Computed values

compound  case  functional  remark  result
amorphous InGaZnO4 surface model (OH coverage = 6.9 nm⁻²)  band of the Ga-O stretch of OH bonded to Ga (one mode per cell) at the reacting site before the step O-H* + O-SiH2(NEt2)* → (O)2SiH2* + HNEt2 (earlier: SiH2(NEt2)2 binds at O-H and loses NEt2 as HNEt2), 1.2 nm² cell  DFT (PBEsol)  one small patch, and a learned potential made the glass  ⟨d⟩ of the stretching bonds 1.832 Å
β-Si3N4(0001) surface terminated with 6.0 NH2 and 6.0 NH per nm²  band of the symmetric N-H stretch of weakly hydrogen-bonded NH2 bonded to Si (3 modes per cell) at the reacting site before the step N-H* + Si(nPr)(OMe)3 → N-Si(nPr)(OMe)2* + MeOH, 1.5 nm² cell  rev-vdW-DF2  -  ⟨d⟩ of the stretching bonds 1.021 Å
low-cristobalite SiO2(101) (single-silanol coverage: 4.9 nm⁻²)  band of the O-H stretch of hydrogen-bonded OH bonded to Si (one mode per cell) at the reacting site before the step O-HfCl3* + iPrOH → O-HfCl2(OiPr)* + HCl (earlier: HfCl4 binds at O-H and loses Cl as HCl), 1.6 nm² cell  rev-vdW-DF2  -  ⟨d⟩ of the stretching bonds 0.981 Å
clean Ir(111)  band of the Mo-Cl stretch of Cl bonded to Ir and Mo (one mode per cell) at the reacting site after the step MoO2Cl2 → MoOCl2* + O*, 1.0 nm² cell  DFT (PBEsol)  the product may have lower forms  ⟨d⟩ of the stretching bonds 2.317 Å
hydroxylated m-HfO2(001) surface at a bridging OH coverage of 7.6 nm⁻²  band of the Hf-O stretch of OH bonded to three Hf (one mode per cell) at the reacting site after the step O-H* + HfCl4 → O-HfCl3* + HCl, 1.1 nm² cell  r²SCAN+rVV10  the product may have lower forms  ⟨d⟩ of the stretching bonds 2.154 Å; bond-projected interatomic force constant in Cartesian coordinates 6.1 eV/Å²
clean Mo(110)  band of the antisymmetric W-F stretch of F bonded to Mo and W (2 modes per cell) at the reacting site before the step WF5* → WF4* + F* (earlier: WF6 dissociates at its bond to F), 1.1 nm² cell  DFT (PBEsol)  -  ⟨d⟩ of the stretching bonds 1.980 Å
pristine α-Al2O3(0001)  band of the symmetric N-C stretch of CH3 bonded to N (mixed with the rock of CH3 bonded to N; the higher in wavenumber of 2 such; one mode per cell) at the reacting site after the step SiMe2(NMe2)2 → SiMe2(NMe2)* + NMe2*, 1.4 nm² cell  rev-vdW-DF2  other bonds also changed, which the equation doesn't show; the product may have lower forms  ⟨d⟩ of the stretching bonds 1.447 Å
NH2/H-terminated Si(100)-(2×1) (one of each per dimer, all NH2 on the same side of the dimer row)  band of the antisymmetric Hf-N stretch of N bonded to two C and Hf (mixed with the rock of CH3 bonded to C; rock of CH3 bonded to N; one mode per cell) at the reacting site after the step N-H* + Hf(NEtMe)4 → N-Hf(NEtMe)3* + HNEtMe, 1.2 nm² cell  r²SCAN+rVV10  the product may have lower forms  ⟨d⟩ of the stretching bonds 2.056 Å; bond-projected interatomic force constant in Cartesian coordinates 15.6 eV/Å²; relative contribution of the named vibration to the band 28 %
clean Ru(0001)  band of the W-F stretch of F bonded to W (one mode per cell) at the reacting site after the step WF4* → WF3* + F* (earlier: WF6 dissociates at its bond to F, then the fragment gives F to the face), 1.0 nm² cell  DFT (PBEsol)  the product may have lower forms  ⟨d⟩ of the stretching bonds 1.882 Å
clean 2×1-reconstructed Ge(001) surface  band of the symmetric Ge-H stretch of GeH3 bonded to Ge (one mode per cell) at the reacting site after the step GeH4(g) → GeH3* + H* (at the two atoms of one dimer (bare Ge and bare Ge)), 2.6 nm² cell  DFT (PBEsol)  the product may have lower forms  ⟨d⟩ of the stretching bonds 1.537 Å